| Formula | System | Method | Remark | Result |
|---|---|---|---|---|
| amorphous In-Zn oxide (In:Zn = 5:1) | O atom (bonded to 4 In; 3.35 Å from the defect) (the lower in shift of 2 such) at an O vacancy with one H 3.7 Å away (charge -1; as H on metal; the missing O was bonded to 3 In; the metals nearest to the vacant site are In at 1.9 Å, In at 2.0 Å, In at 2.4 Å, In at 2.7 Å and Zn at 4.0 Å) | r²SCAN | not checked against measurements; a learned potential made the glass; the structure isn't a minimum in HSE06; it may ionize in a larger cell; metals trap two of the electrons, and in HSE06 such forms are almost never as stable as charge +1; without the cell's charged background, about 0.2 eV higher per unit of positive charge; with the core hole its sign may differ | ΔE_B(O 1s, initial state) with respect to the pristine-film O average 0.22 eV; defect-induced initial-state shift in the O 1s binding energy of the same atom 0.10 eV |
| amorphous Ga-Zn oxide (Ga:Zn = 5:1) | O atom (bonded to 2 Ga and 1 Zn; 3.10 Å from the defect) at an O vacancy (charge 0; the missing O was bonded to 3 Ga; nearest metals Ga at 1.5 Å, Ga at 1.6 Å, Ga at 2.8 Å, Ga at 3.1 Å and Ga at 3.7 Å) | r²SCAN | not checked against measurements; a learned potential made the glass; with the core hole its sign may differ | ΔE_B(O 1s, initial state) with respect to the pristine-film O average -0.09 eV; defect-induced initial-state shift in the O 1s binding energy of the same atom 0.00 eV |
| non-crystalline In–Ga–Zn oxide with [In]:[Ga]:[Zn] = 3:2:1 | O atom (bonded to 1 In and 2 Ga; 3.41 Å from the defect) at an O vacancy holding one H (charge +1; as H on metal; the missing O was bonded to 1 In, 1 Ga and 1 Zn; nearest metals Ga at 1.7 Å, In at 2.0 Å, Zn at 3.2 Å, Ga at 3.2 Å and In at 3.7 Å) | r²SCAN | not checked against measurements; a learned potential made the glass; includes a lasting rearrangement of the glass; without the cell's charged background, about 0.2 eV higher per unit of positive charge; with the core hole its sign may differ | ΔE_B(O 1s, initial state) with respect to the pristine-film O average 0.09 eV; defect-induced initial-state shift in the O 1s binding energy of the same atom 0.18 eV |
| amorphous ternary oxide containing indium and zinc in a mole ratio of 1 to 3 | O atom (bonded to 3 Zn; to 4 Zn without the defect; 2.07 Å from the defect) at an O vacancy (charge +2; the missing O was bonded to 4 Zn; nearest metals Zn at 1.8 Å, Zn at 1.9 Å, Zn at 2.0 Å, Zn at 2.1 Å and Zn at 3.0 Å) | r²SCAN | not checked against measurements; a learned potential made the glass; without the cell's charged background, about 0.2 eV higher per unit of positive charge; with the core hole its sign may differ | ΔE_B(O 1s, initial state) with respect to the pristine-film O average 0.16 eV; defect-induced initial-state shift in the O 1s binding energy of the same atom 0.28 eV |
| amorphous In-Ga oxide (In:Ga = 1:2) | O atom (bonded to 2 In and 2 Ga; 2.75 Å from the defect) at interstitial H (charge +1; as a hydroxyl; nearest metals Ga at 2.4 Å, Ga at 2.5 Å, In at 2.5 Å, Ga at 2.6 Å and In at 2.8 Å) | r²SCAN | not checked against measurements; a learned potential made the glass; without the cell's charged background, about 0.2 eV higher per unit of positive charge; with the core hole its sign may differ | ΔE_B(O 1s, initial state) with respect to the pristine-film O average -0.40 eV; defect-induced initial-state shift in the O 1s binding energy of the same atom 0.06 eV |
| low-density non-crystalline InGaZnO4 (mass density 5.24 g/cm³) | O atom (bonded to 2 Ga and 1 Zn; 2.91 Å from the defect) at an O vacancy with one H 2.5 Å away (charge -1; as H on metal; the missing O was bonded to 2 In and 2 Zn; the metals nearest to the vacant site are In at 1.7 Å, Zn at 1.8 Å, In at 2.1 Å, Zn at 2.3 Å and Ga at 3.4 Å) | r²SCAN | not checked against measurements; a learned potential made the glass; it may ionize in a larger cell; metals trap two of the electrons, and in HSE06 such forms are almost never as stable as charge +1; without the cell's charged background, about 0.2 eV higher per unit of positive charge; with the core hole its sign may differ | ΔE_B(O 1s, initial state) with respect to the pristine-film O average -0.85 eV; defect-induced initial-state shift in the O 1s binding energy of the same atom -0.24 eV |
| amorphous ternary oxide containing indium and gallium in a mole ratio of 2 to 1 | O atom (bonded to 1 In and 2 Ga; 2.58 Å from the defect) at interstitial H (charge -1; as H on metal; nearest metals In at 1.7 Å, Ga at 2.6 Å, In at 2.8 Å, In at 3.0 Å and In at 3.4 Å) | r²SCAN | not checked against measurements; a learned potential made the glass; usually not the lowest form at this charge; includes a lasting rearrangement of the glass; without the cell's charged background, about 0.2 eV higher per unit of positive charge; with the core hole its sign may differ | ΔE_B(O 1s, initial state) with respect to the pristine-film O average 0.49 eV; defect-induced initial-state shift in the O 1s binding energy of the same atom -0.01 eV |
| non-crystalline In–Ga–Zn oxide with [In]:[Ga]:[Zn] = 2:3:1 | O atom (bonded to 2 In, 1 Ga and 1 Zn; 3.49 Å from the defect) at an O vacancy holding one H (charge +1; as H on metal; the missing O was bonded to 2 Ga and 1 Zn; nearest metals Ga at 1.7 Å, Ga at 1.7 Å, Zn at 2.6 Å, Ga at 3.5 Å and Zn at 3.5 Å) | r²SCAN | not checked against measurements; a learned potential made the glass; includes a lasting rearrangement of the glass; without the cell's charged background, about 0.2 eV higher per unit of positive charge; with the core hole its sign may differ | ΔE_B(O 1s, initial state) with respect to the pristine-film O average -0.17 eV; defect-induced initial-state shift in the O 1s binding energy of the same atom 0.13 eV |
| amorphous ternary oxide containing gallium and zinc in a mole ratio of 1 to 5 | O atom (neighbours Zn at 2.01 Å (which has 4 O), Zn at 2.01 Å (4 O), Zn at 2.02 Å (4 O), Zn at 2.06 Å (4 O)), defect-free, quenched sample 4 | r²SCAN | not checked against measurements; a learned potential made the glass | ΔE_B(O 1s, initial state) with respect to the pristine-film O average 0.26 eV |
| amorphous In-Ga-Zn oxide (In:Ga:Zn = 1:4:1) | O atom (bonded to 1 In and 2 Ga; 3.93 Å from the defect) at interstitial H (charge +1; as a hydroxyl; nearest metals Ga at 2.3 Å, Zn at 2.4 Å, Zn at 2.4 Å, Ga at 2.7 Å and Ga at 3.0 Å) | r²SCAN | not checked against measurements; a learned potential made the glass; without the cell's charged background, about 0.2 eV higher per unit of positive charge; with the core hole its sign may differ | ΔE_B(O 1s, initial state) with respect to the pristine-film O average -0.14 eV; defect-induced initial-state shift in the O 1s binding energy of the same atom -0.03 eV |
| amorphous ternary oxide containing indium and zinc in a mole ratio of 2 to 1 | O atom (bonded to 2 In and 1 Zn; 2.66 Å from the defect) at interstitial H (charge +1; as a hydroxyl; nearest metals In at 2.6 Å, In at 2.6 Å, In at 2.6 Å, In at 2.7 Å and Zn at 2.8 Å) | r²SCAN | not checked against measurements; a learned potential made the glass; includes a lasting rearrangement of the glass; without the cell's charged background, about 0.2 eV higher per unit of positive charge; with the core hole its sign may differ | ΔE_B(O 1s, initial state) with respect to the pristine-film O average -0.07 eV; defect-induced initial-state shift in the O 1s binding energy of the same atom -0.01 eV |
| amorphous ternary oxide containing gallium and zinc in a mole ratio of 1 to 2 | O atom (bonded to 1 Ga and 2 Zn; 3.44 Å from the defect) at an O vacancy holding one H (charge -1; as H on metal; the missing O was bonded to 1 Ga and 3 Zn; nearest metals Zn at 1.3 Å, Ga at 1.7 Å, Zn at 2.0 Å, Zn at 2.1 Å and Zn at 3.2 Å) | r²SCAN | not checked against measurements; a learned potential made the glass; it may ionize in a larger cell; metals trap two of the electrons, and in HSE06 such forms are almost never as stable as charge +1; without the cell's charged background, about 0.2 eV higher per unit of positive charge; with the core hole its sign may differ | ΔE_B(O 1s, initial state) with respect to the pristine-film O average -0.31 eV; defect-induced initial-state shift in the O 1s binding energy of the same atom -0.14 eV |
| amorphous In-Ga-Zn oxide (In:Ga:Zn = 2:1:2) | O atom (bonded to 2 In and 2 Zn; 3.94 Å from the defect) at interstitial H (charge -1; as a hydroxyl; nearest metals Zn at 2.3 Å, Zn at 2.4 Å, In at 2.4 Å, Zn at 2.5 Å and Ga at 3.3 Å) | r²SCAN | not checked against measurements; a learned potential made the glass; it may ionize in a larger cell; metals trap two of the electrons, and in HSE06 such forms are almost never as stable as charge +1; without the cell's charged background, about 0.2 eV higher per unit of positive charge; with the core hole its sign may differ | ΔE_B(O 1s, initial state) with respect to the pristine-film O average 0.15 eV; defect-induced initial-state shift in the O 1s binding energy of the same atom -0.19 eV |
| amorphous In-Ga oxide (In:Ga = 3:1) | O atom (bonded to 3 In and 1 Ga; 2.68 Å from the defect) at an O vacancy holding one H (charge +1; as H on metal; the missing O was bonded to 3 In and 1 Ga; nearest metals Ga at 2.0 Å, In at 2.1 Å, In at 2.2 Å, In at 2.4 Å and In at 3.6 Å) | r²SCAN | not checked against measurements; a learned potential made the glass; without the cell's charged background, about 0.2 eV higher per unit of positive charge; with the core hole its sign may differ | ΔE_B(O 1s, initial state) with respect to the pristine-film O average 0.59 eV; defect-induced initial-state shift in the O 1s binding energy of the same atom 0.10 eV |
| amorphous In-Ga-Zn oxide (In:Ga:Zn = 1:1:2) | O atom (bonded to 1 In, 1 Ga and 2 Zn; 2.56 Å from the defect) at an O vacancy with one H 4.3 Å away (charge -1; as H on metal; the missing O was bonded to 2 In and 2 Zn; the metals nearest to the vacant site are In at 1.7 Å, Zn at 1.9 Å, Zn at 2.0 Å, Zn at 2.6 Å and Zn at 3.3 Å) | r²SCAN | not checked against measurements; a learned potential made the glass; it may ionize in a larger cell; metals trap two of the electrons, and in HSE06 such forms are almost never as stable as charge +1; includes a lasting rearrangement of the glass; without the cell's charged background, about 0.2 eV higher per unit of positive charge; with the core hole its sign may differ | ΔE_B(O 1s, initial state) with respect to the pristine-film O average 0.03 eV; defect-induced initial-state shift in the O 1s binding energy of the same atom 0.60 eV |
| non-crystalline In–Ga–Zn oxide with [In]:[Ga]:[Zn] = 1:3:6 | O atom (bonded to 1 In, 1 Ga and 2 Zn; 3.57 Å from the defect) at an O vacancy (charge 0; the missing O was bonded to 4 Zn; nearest metals Zn at 1.6 Å, Zn at 1.8 Å, Zn at 1.9 Å, Zn at 2.6 Å and Ga at 3.5 Å) | r²SCAN | not checked against measurements; a learned potential made the glass; with the core hole its sign may differ | ΔE_B(O 1s, initial state) with respect to the pristine-film O average 0.13 eV; defect-induced initial-state shift in the O 1s binding energy of the same atom -0.17 eV |
| amorphous ternary oxide containing indium and zinc in a mole ratio of 1 to 2 | O atom (bonded to 2 In and 2 Zn; 3.14 Å from the defect) at interstitial H (charge -1; as H on metal; nearest metals In at 1.9 Å, In at 2.0 Å, Zn at 2.8 Å, In at 2.9 Å and Zn at 3.1 Å) | r²SCAN | not checked against measurements; a learned potential made the glass; usually not the lowest form at this charge; without the cell's charged background, about 0.2 eV higher per unit of positive charge; with the core hole its sign may differ | ΔE_B(O 1s, initial state) with respect to the pristine-film O average -0.08 eV; defect-induced initial-state shift in the O 1s binding energy of the same atom -0.13 eV |
| amorphous In-Ga oxide (In:Ga = 1:1) | O atom (bonded to 1 In and 2 Ga; 3.07 Å from the defect) at an O vacancy holding one H (charge +1; as H on metal; the missing O was bonded to 2 In and 2 Ga; nearest metals Ga at 2.1 Å, In at 2.2 Å, Ga at 2.4 Å, In at 2.9 Å and In at 3.4 Å) | r²SCAN | not checked against measurements; a learned potential made the glass; the structure isn't a minimum in HSE06; without the cell's charged background, about 0.2 eV higher per unit of positive charge; with the core hole its sign may differ | ΔE_B(O 1s, initial state) with respect to the pristine-film O average 0.19 eV; defect-induced initial-state shift in the O 1s binding energy of the same atom 0.22 eV |
| amorphous In-Ga oxide (In:Ga = 1:5) | O atom (bonded to 4 Ga; 3.94 Å from the defect) at an O vacancy holding two H (charge +2; as one H on metal and a hydroxyl; the missing O was bonded to 3 Ga; nearest metals Ga at 1.8 Å, Ga at 2.1 Å, Ga at 2.1 Å, Ga at 3.1 Å and Ga at 3.6 Å) | r²SCAN | not checked against measurements; a learned potential made the glass; without the cell's charged background, about 0.2 eV higher per unit of positive charge; with the core hole its sign may differ | ΔE_B(O 1s, initial state) with respect to the pristine-film O average 0.43 eV; defect-induced initial-state shift in the O 1s binding energy of the same atom 0.10 eV |
| non-crystalline In–Ga–Zn oxide with [In]:[Ga]:[Zn] = 2:1:3 | O atom (bonded to 1 Ga and 3 Zn; 3.59 Å from the defect) at an O vacancy (charge +2; the missing O was bonded to 3 In and 1 Zn; nearest metals In at 2.1 Å, In at 2.4 Å, In at 2.7 Å, Zn at 2.8 Å and Zn at 3.4 Å) | r²SCAN | not checked against measurements; a learned potential made the glass; includes a lasting rearrangement of the glass; without the cell's charged background, about 0.2 eV higher per unit of positive charge; with the core hole its sign may differ | ΔE_B(O 1s, initial state) with respect to the pristine-film O average 0.18 eV; defect-induced initial-state shift in the O 1s binding energy of the same atom -0.33 eV |
| amorphous ternary oxide containing indium and zinc in a mole ratio of 1 to 5 | O atom (bonded to 4 Zn; 3.70 Å from the defect) at an O vacancy (charge 0; the missing O was bonded to 1 In and 3 Zn; nearest metals Zn at 1.5 Å, Zn at 2.0 Å, Zn at 2.4 Å, In at 2.5 Å and Zn at 3.1 Å) | r²SCAN | not checked against measurements; a learned potential made the glass; with the core hole its sign may differ | ΔE_B(O 1s, initial state) with respect to the pristine-film O average -0.31 eV; defect-induced initial-state shift in the O 1s binding energy of the same atom -0.09 eV |
| amorphous In-Ga-Zn oxide (In:Ga:Zn = 3:1:2) | O atom (bonded to 4 In; 3.78 Å from the defect) at interstitial H (charge +1; as a hydroxyl; nearest metals Ga at 2.3 Å, In at 2.7 Å, In at 2.7 Å, In at 2.9 Å and In at 2.9 Å) | r²SCAN | not checked against measurements; a learned potential made the glass; includes a lasting rearrangement of the glass; without the cell's charged background, about 0.2 eV higher per unit of positive charge; with the core hole its sign may differ | ΔE_B(O 1s, initial state) with respect to the pristine-film O average -0.07 eV; defect-induced initial-state shift in the O 1s binding energy of the same atom -0.05 eV |
| amorphous ternary oxide containing gallium and zinc in a mole ratio of 1 to 1 | O atom (bonded to 1 Ga and 3 Zn; 4.00 Å from the defect) at an O vacancy (charge +2; the missing O was bonded to 2 Ga and 2 Zn; nearest metals Ga at 2.2 Å, Zn at 2.4 Å, Zn at 2.5 Å, Ga at 2.6 Å and Ga at 3.2 Å) | r²SCAN | not checked against measurements; a learned potential made the glass; without the cell's charged background, about 0.2 eV higher per unit of positive charge; with the core hole its sign may differ | ΔE_B(O 1s, initial state) with respect to the pristine-film O average -0.41 eV; defect-induced initial-state shift in the O 1s binding energy of the same atom 0.61 eV |
| non-crystalline In–Ga–Zn oxide with [In]:[Ga]:[Zn] = 10:1:1 | O atom (bonded to 4 In; 3.09 Å from the defect) (the higher in shift of 2 such) at an O vacancy holding two H (charge +2; as one H on metal and a hydroxyl; the missing O was bonded to 2 In and 1 Ga; nearest metals Ga at 1.8 Å, In at 2.0 Å, In at 2.3 Å, In at 3.2 Å and In at 3.5 Å) | r²SCAN | not checked against measurements; a learned potential made the glass; without the cell's charged background, about 0.2 eV higher per unit of positive charge; with the core hole its sign may differ | ΔE_B(O 1s, initial state) with respect to the pristine-film O average 0.64 eV; defect-induced initial-state shift in the O 1s binding energy of the same atom 0.23 eV |
| amorphous ternary oxide containing indium and zinc in a mole ratio of 1 to 1 | O atom (bonded to 2 In and 1 Zn; to 3 In and 1 Zn without the defect; 2.92 Å from the defect) at an O vacancy holding two H (charge +2; as one H on metal and a hydroxyl; the missing O was bonded to 3 In; nearest metals In at 1.9 Å, In at 2.3 Å, In at 2.7 Å, Zn at 3.3 Å and Zn at 3.4 Å) | r²SCAN | not checked against measurements; a learned potential made the glass; includes a lasting rearrangement of the glass; without the cell's charged background, about 0.2 eV higher per unit of positive charge; with the core hole its sign may differ | ΔE_B(O 1s, initial state) with respect to the pristine-film O average -0.16 eV; defect-induced initial-state shift in the O 1s binding energy of the same atom -0.62 eV |
| amorphous In-Ga-Zn oxide (In:Ga:Zn = 5:1:6) | O atom (bonded to 2 In and 1 Zn; 3.18 Å from the defect) at interstitial H (charge -1; as H on metal; nearest metals Zn at 1.6 Å, Zn at 1.7 Å, In at 3.1 Å, In at 3.4 Å and Zn at 3.4 Å) | r²SCAN | not checked against measurements; a learned potential made the glass; usually not the lowest form at this charge; includes a lasting rearrangement of the glass; without the cell's charged background, about 0.2 eV higher per unit of positive charge; with the core hole its sign may differ | ΔE_B(O 1s, initial state) with respect to the pristine-film O average -0.19 eV; defect-induced initial-state shift in the O 1s binding energy of the same atom 0.09 eV |